Calculations on the etch step (*N)2(*NH)ZrF + HF(g) → (*N)2ZrF2···*NH2 (HF adding across the Zr-N back bond (to *NH); Zr in place of the reacting Si atom; the site also has a dative bond to *NH) on (0001) face of beta-Si₃N₄ carrying 6.0 NH₂ and 6.0 NH groups per square nanometer (simulation box with 1.50 nm² in-plane area) with transition-state theory on rev-vdW-DF2//r²SCAN+rVV10 (remark: r2SCAN+rVV10 missed its lab check on barriers) yield a log10 of the forward rate per vacant site (s⁻¹) from the gas at a reactant partial pressure of 1 Torr and 250 °C of 3.0, a log10 of the forward rate per vacant site (s⁻¹) from the gas at a reactant partial pressure of 1 Torr and 600 °C of 3.1, a log base 10 of the per-second reaction rate constant of the adsorbed species at 25 °C of 0.9, a log base 10 of the per-second reaction rate constant of the adsorbed species at 250 °C of 6.2 and a log base 10 of the per-second reaction rate constant of the adsorbed species at 600 °C of 9.1. Calculations on the etch step (*O)3Si(CH3) + HCl(g) → (*O)2SiCl(CH3) + *OH (HCl breaking the Si-O back bond) on (101) α-cristobalite SiO₂ bearing 4.9 CH₃ groups bonded to Si per nm² (simulation box with 1.63 nm² in-plane area) with transition-state theory on r²SCAN+rVV10 (remark: this method missed its lab check on barriers) yield a log10 of the forward rate per vacant site (s⁻¹) from the gas at a reactant partial pressure of 1 Torr and 25 °C of -21.2, a log10 of the forward rate per vacant site (s⁻¹) from the gas at a reactant partial pressure of 1 Torr and 250 °C of -11.1, a log10 of the forward rate per vacant site (s⁻¹) from the gas at a reactant partial pressure of 1 Torr and 600 °C of -5.7, a log base 10 of the per-second reaction rate constant of the adsorbed species at 25 °C of -16.6, a log base 10 of the per-second reaction rate constant of the adsorbed species at 250 °C of -4.4 and a log base 10 of the per-second reaction rate constant of the adsorbed species at 600 °C of 2.0. Calculations on the reaction C2H4(g) → C2H4* (addition to dangling bonds; one C atom bonds to each site) at two top atoms that face each other across a trough (bare Si and bare Si) on otherwise hydrogen-covered silicon (110) surface (slab model with a 1.25 nm² lateral cell) with transition-state theory on RPBE//r²SCAN+rVV10 (remark: r2SCAN+rVV10 missed its lab check on barriers; the saddle may be that of another motion) yield a log10 of the rate in s⁻¹ per unoccupied site for gas-phase reactant at 1 Torr crossing the barrier at 400 °C of -0.9, a log10 of the rate in s⁻¹ per unoccupied site for gas-phase reactant at 1 Torr crossing the barrier at 600 °C of -0.1, a log10 of the rate in s⁻¹ per unoccupied site for gas-phase reactant at 1 Torr crossing the barrier at 800 °C of 0.4 and a log10 of the rate in s⁻¹ per unoccupied site for gas-phase reactant at 1 Torr crossing the barrier at 1000 °C of 0.8. With transition-state theory on HSE06-D3(BJ)//r²SCAN+rVV10 with a CCSD(T) cluster correction, we obtain for the etch step (*C)2(*CF)CF + HF(g) → (*C)(*CF)CF2 + *CH (HF breaking the C-C back bond) on diamond(100)-(2×1), with one F on each dimer atom (1.01 nm² cell) (remark: r2SCAN+rVV10 missed its lab check on barriers) a log10 of the forward rate per vacant site (s⁻¹) from the gas at a reactant partial pressure of 1 Torr and 25 °C of -123.5, a log10 of the forward rate per vacant site (s⁻¹) from the gas at a reactant partial pressure of 1 Torr and 250 °C of -69.4 and a log10 of the forward rate per vacant site (s⁻¹) from the gas at a reactant partial pressure of 1 Torr and 600 °C of -40.6. Calculations on the ligand transfer Cl* + Htfac → tfac* + HCl (tfac = trifluoroacetylacetonate), which hands tfac to a top Hf atom (originally bonded to 4 O and 3 Cl) on Cl-covered monoclinic HfO₂(-111), 9.2 Cl atoms/nm² (periodic surface cell, 1.31 nm² in area) with transition-state theory on rev-vdW-DF2//r²SCAN+rVV10 (remark: r2SCAN+rVV10 missed its lab check on barriers; a higher saddle may lie on the way; a lower path may exist; includes the strain of a crowded layer) yield a base-10 logarithm of the forward rate per unoccupied site in s⁻¹, from the gas at 1 Torr, 150 °C of -10.5, a base-10 logarithm of the forward rate per unoccupied site in s⁻¹, from the gas at 1 Torr, 250 °C of -8.6, a base-10 logarithm of the forward rate per unoccupied site in s⁻¹, from the gas at 1 Torr, 350 °C of -7.2, a log10 of the kinetic constant in s⁻¹ for the adsorbed molecule passing over the barrier at 150 °C of -2.8, a log10 of the kinetic constant in s⁻¹ for the adsorbed molecule passing over the barrier at 250 °C of 0.1 and a log10 of the kinetic constant in s⁻¹ for the adsorbed molecule passing over the barrier at 350 °C of 2.0. With transition-state theory on RPBE//r²SCAN+rVV10, we obtain for the reaction GeH3SiH3(g) + H* → SiH3* + GeH4(g) (exchange with a surface group; the molecule's Si atom gives one of its own H atoms to the leaving group, and takes the surface's) at a surface Ge atom on hydrogen-passivated germanium (001) surface with 2×1 periodicity (slab model with a 2.56 nm² lateral cell) (remark: not checked against measurements; a higher saddle may lie on the way; a lower path may exist) a log10 of the rate in s⁻¹ per unoccupied site for gas-phase reactant at 1 Torr crossing the barrier at 300 °C of -22.1, a log10 of the rate in s⁻¹ per unoccupied site for gas-phase reactant at 1 Torr crossing the barrier at 400 °C of -18.3 and a log10 of the rate in s⁻¹ per unoccupied site for gas-phase reactant at 1 Torr crossing the barrier at 500 °C of -15.5. With transition-state theory on rev-vdW-DF2//r²SCAN+rVV10, we obtain for the etch step HF(g) → F (on 1 Ga) + H (on 1 Sb) (HF splitting its H-F bond, starting over Ga and Sb) on bare (110)-oriented GaSb substrate (simulation box with 1.58 nm² in-plane area) (remark: not checked against measurements) a log10 of the forward rate per vacant site (s⁻¹) from the gas at a reactant partial pressure of 1 Torr and 25 °C of 4.1, a log10 of the forward rate per vacant site (s⁻¹) from the gas at a reactant partial pressure of 1 Torr and 250 °C of 3.5, a log10 of the forward rate per vacant site (s⁻¹) from the gas at a reactant partial pressure of 1 Torr and 600 °C of 3.4, a log base 10 of the per-second reaction rate constant of the adsorbed species at 25 °C of 7.1, a log base 10 of the per-second reaction rate constant of the adsorbed species at 250 °C of 9.2 and a log base 10 of the per-second reaction rate constant of the adsorbed species at 600 °C of 10.4.